DFT results

| Crystal | Symmetry | Theory | Result |
|---|---|---|---|
| SrNi₄O₈ | #166 | harmonic phonons in HSE06 (with PBEsol+U's Born charges) | mean phonon frequency by HSE06 430 cm⁻¹; zero-point energy by HSE06 80.0 meV per atom; lowest phonon among the waves that double the cell (negative if imaginary) by HSE06 46 cm⁻¹; top of the phonon spectrum by HSE06 699 cm⁻¹; mean force constant of O by HSE06 260 N/m; mean frequency of O's phonons by HSE06 509 cm⁻¹ |
| geikielite (MgTiO3) | R-3 | harmonic phonons in HSE06 (as a correction to r2SCAN's) | mean phonon frequency by HSE06 406 cm⁻¹; zero-point energy by HSE06 75.5 meV per atom; lowest phonon among the waves that double the cell (negative if imaginary) by HSE06 132 cm⁻¹; top of the phonon spectrum by HSE06 813 cm⁻¹; root-mean-square displacement of O along one axis at 0 K by HSE06 0.0524 Å; mean force constant of O by HSE06 227 N/m |
| TmSc(BO₃)₂ | #148 | harmonic phonons in HSE06 (as a correction to r2SCAN's) | mean phonon frequency by HSE06 525 cm⁻¹; zero-point energy by HSE06 97.6 meV per atom; lowest phonon among the waves that double the cell (negative if imaginary) by HSE06 66 cm⁻¹; highest phonon by HSE06 1401 cm⁻¹ |
| popovite (Cu₅O₂(AsO₄)₂) | - | harmonic phonons in HSE06 (with PBEsol+U's Born charges) | mean phonon frequency by HSE06 375 cm⁻¹; zero-point energy by HSE06 69.7 meV per atom; lowest phonon among the waves that double the cell (negative if imaginary) by HSE06 30 cm⁻¹; top of the phonon spectrum by HSE06 915 cm⁻¹; root-mean-square displacement of O along one axis at 0 K by HSE06 0.0582 Å; mean force constant of O by HSE06 268 N/m |
| Pb₃TiO₅ | #4 | harmonic phonons in HSE06 (as a correction to r2SCAN's) | mean phonon frequency by HSE06 271 cm⁻¹; zero-point energy by HSE06 50.4 meV per atom; lowest phonon among the waves that double the cell (negative if imaginary) by HSE06 19 cm⁻¹; top of the phonon spectrum by HSE06 791 cm⁻¹; mean force constant of Ti by HSE06 549 N/m; mean frequency of Ti's vibrations by HSE06 376 cm⁻¹ |
| CaFe2O4-type BaLa₂O₄ | - | harmonic phonons in HSE06 (as a correction to r2SCAN's) | mean phonon frequency by HSE06 224 cm⁻¹; zero-point energy by HSE06 41.7 meV per atom; lowest phonon among the waves that double the cell (negative if imaginary) by HSE06 30 cm⁻¹; top of the phonon spectrum by HSE06 556 cm⁻¹; root-mean-square displacement of O along one axis at 0 K by HSE06 0.0653 Å; mean force constant of O by HSE06 97 N/m |
| Y₃VO₆ | #148 | harmonic phonons in HSE06 (with PBEsol+U's Born charges) | mean phonon frequency by HSE06 333 cm⁻¹; zero-point energy by HSE06 61.9 meV per atom; lowest phonon among the waves that double the cell (negative if imaginary) by HSE06 80 cm⁻¹; top of the phonon spectrum by HSE06 664 cm⁻¹; root-mean-square displacement of O along one axis at 0 K by HSE06 0.0553 Å; mean force constant of O by HSE06 172 N/m |
| Mn₄Ta₂O₉ | #165 | harmonic phonons in HSE06 (as a correction to r2SCAN's, with PBEsol+U's Born charges) | mean phonon frequency by HSE06 332 cm⁻¹; zero-point energy by HSE06 61.8 meV per atom; lowest phonon among the waves that double the cell (negative if imaginary) by HSE06 30 cm⁻¹; top of the phonon spectrum by HSE06 799 cm⁻¹; root-mean-square displacement of O along one axis at 0 K by HSE06 0.0555 Å; mean force constant of O by HSE06 206 N/m |
| X2-Sc₂SiO₅ | - | harmonic phonons in HSE06 (as a correction to r2SCAN's) | mean phonon frequency by HSE06 445 cm⁻¹; zero-point energy by HSE06 82.7 meV per atom; lowest phonon among the waves that double the cell (negative if imaginary) by HSE06 79 cm⁻¹; top of the phonon spectrum by HSE06 1054 cm⁻¹; root-mean-square displacement of O along one axis at 0 K by HSE06 0.0561 Å; mean force constant of O by HSE06 285 N/m |
| BeAl₂O₄ | #62 | harmonic phonons in HSE06 (as a correction to r2SCAN's) | mean phonon frequency by HSE06 541.1 cm⁻¹; zero-point energy by HSE06 100.6 meV per atom; lowest phonon among the waves that double the cell (negative if imaginary) by HSE06 106 cm⁻¹; highest phonon by HSE06 1100 cm⁻¹ |
| CaLu₂O₄ | #62 | harmonic phonons in HSE06 (as a correction to r2SCAN's) | mean phonon frequency by HSE06 292 cm⁻¹; zero-point energy by HSE06 54.4 meV per atom; lowest phonon among the waves that double the cell (negative if imaginary) by HSE06 38 cm⁻¹; top of the phonon spectrum by HSE06 669 cm⁻¹; root-mean-square displacement of O along one axis at 0 K by HSE06 0.0566 Å; mean force constant of O by HSE06 161 N/m |
| La2WN3 | Immm | harmonic phonons in HSE06 (as a correction to r2SCAN's) | mean phonon frequency by HSE06 279 cm⁻¹; zero-point energy by HSE06 51.8 meV per atom; lowest phonon among the waves that double the cell (negative if imaginary) by HSE06 27 cm⁻¹; top of the phonon spectrum by HSE06 789 cm⁻¹ |
| Sc₂TiO₅ | #36 | harmonic phonons in HSE06 (as a correction to r2SCAN's) | mean phonon frequency by HSE06 391 cm⁻¹; zero-point energy by HSE06 72.7 meV per atom; lowest phonon among the waves that double the cell (negative if imaginary) by HSE06 76 cm⁻¹; top of the phonon spectrum by HSE06 864 cm⁻¹; root-mean-square displacement of O along one axis at 0 K by HSE06 0.0554 Å; mean force constant of O by HSE06 217 N/m |
| SrRu₂O₆ | #162 | harmonic phonons in HSE06 (as a correction to r2SCAN's, with PBEsol+U's Born charges) | mean phonon frequency by HSE06 368 cm⁻¹; zero-point energy by HSE06 68.5 meV per atom; lowest phonon among the waves that double the cell (negative if imaginary) by HSE06 55 cm⁻¹; top of the phonon spectrum by HSE06 707 cm⁻¹; root-mean-square displacement of O along one axis at 0 K by HSE06 0.056 Å; mean force constant of O by HSE06 216 N/m |
| dolomite-type SrSn(BO₃)₂ | - | harmonic phonons in HSE06 (as a correction to r2SCAN's) | mean phonon frequency by HSE06 522 cm⁻¹; zero-point energy by HSE06 97.1 meV per atom; lowest phonon among the waves that double the cell (negative if imaginary) by HSE06 62 cm⁻¹; highest phonon by HSE06 1410 cm⁻¹ |
| CdSnAsP | I212121 | harmonic phonons in HSE06 (as a correction to r2SCAN's) | mean phonon frequency by HSE06 172 cm⁻¹; zero-point energy by HSE06 32.1 meV per atom; lowest phonon among the waves that double the cell (negative if imaginary) by HSE06 45 cm⁻¹; top of the phonon spectrum by HSE06 340 cm⁻¹; root-mean-square displacement of Sn along one axis at 0 K by HSE06 0.0385 Å; mean force constant of Sn by HSE06 177 N/m |
| KNdMnWO6 | P21 | harmonic phonons in HSE06 (as a correction to r2SCAN's, with PBEsol+U's Born charges) | mean phonon frequency by HSE06 322 cm⁻¹; zero-point energy by HSE06 59.9 meV per atom; lowest phonon among the waves that double the cell (negative if imaginary) by HSE06 48 cm⁻¹; top of the phonon spectrum by HSE06 860 cm⁻¹; root-mean-square displacement of O along one axis at 0 K by HSE06 0.0573 Å; mean force constant of O by HSE06 206 N/m |
| Ca2V2O7 | P-1 | harmonic phonons in HSE06 (as a correction to r2SCAN's) | mean phonon frequency by HSE06 389 cm⁻¹; zero-point energy by HSE06 72.3 meV per atom; lowest phonon among the waves that double the cell (negative if imaginary) by HSE06 61 cm⁻¹; top of the phonon spectrum by HSE06 1013 cm⁻¹; root-mean-square displacement of O along one axis at 0 K by HSE06 0.0611 Å; mean force constant of O by HSE06 249 N/m |
| Ca2CdZnS4 | I-42m | harmonic phonons in HSE06 (as a correction to r2SCAN's) | mean phonon frequency by HSE06 187 cm⁻¹; zero-point energy by HSE06 34.8 meV per atom; lowest phonon among the waves that double the cell (negative if imaginary) by HSE06 34 cm⁻¹; top of the phonon spectrum by HSE06 353 cm⁻¹; root-mean-square displacement of Zn along one axis at 0 K by HSE06 0.05054 Å |
| TmIn(BO₃)₂ | #148 | harmonic phonons in HSE06 (as a correction to r2SCAN's) | mean phonon frequency by HSE06 517 cm⁻¹; zero-point energy by HSE06 96.2 meV per atom; lowest phonon among the waves that double the cell (negative if imaginary) by HSE06 65 cm⁻¹; highest phonon by HSE06 1400 cm⁻¹ |
| Li2FeW2O8 | P-1 | harmonic phonons in HSE06 (with PBEsol+U's Born charges) | mean phonon frequency by HSE06 388 cm⁻¹; zero-point energy by HSE06 72.1 meV per atom; lowest phonon among the waves that double the cell (negative if imaginary) by HSE06 60 cm⁻¹; top of the phonon spectrum by HSE06 970 cm⁻¹; root-mean-square displacement of O along one axis at 0 K by HSE06 0.0553 Å; mean force constant of O by HSE06 266 N/m |
| hexagonal InGaO3 | P63/mmc | harmonic phonons in HSE06 (as a correction to r2SCAN's) | mean phonon frequency by HSE06 359.9 cm⁻¹; zero-point energy by HSE06 66.9 meV per atom; lowest phonon among the waves that double the cell (negative if imaginary) by HSE06 52 cm⁻¹; highest phonon by HSE06 681 cm⁻¹ |
| Magnéli phase V₄O₇ | - | harmonic phonons in HSE06 (with PBEsol+U's Born charges) | mean phonon frequency by HSE06 405 cm⁻¹; zero-point energy by HSE06 75.3 meV per atom; lowest phonon among the waves that double the cell (negative if imaginary) by HSE06 107 cm⁻¹; top of the phonon spectrum by HSE06 861 cm⁻¹; root-mean-square displacement of O along one axis at 0 K by HSE06 0.0521 Å; mean force constant of O by HSE06 225 N/m |
| LaWBO₆ | #4 | harmonic phonons in HSE06 (as a correction to r2SCAN's) | mean phonon frequency by HSE06 458 cm⁻¹; zero-point energy by HSE06 85.1 meV per atom; lowest phonon among the waves that double the cell (negative if imaginary) by HSE06 33 cm⁻¹; top of the phonon spectrum by HSE06 1500 cm⁻¹; root-mean-square displacement of W along one axis at 0 K by HSE06 0.0298 Å |